When Cd1 Cl1 Fr1 I2 in P4/mmm is calculated with DFT-PBEsol, the bulk modulus B is 27 GPa.

When ordered Mg0.75Zn0.25Te in P-43m ((111)-plane biaxial strain: +4.5%) is calculated with r2SCAN+D3(BJ)-ATM, the V/N is 33.8 Å³ per atom.

We ran DFT (LDA) on Nb5 W3 in R32 and found that its V/N is 16.9 Å³ per atom.

When C7 Ge5 Ti2 in R3m ((0001)-plane biaxial strain: +2.4%) is calculated with DFT-r2SCAN, the εs is 15.3.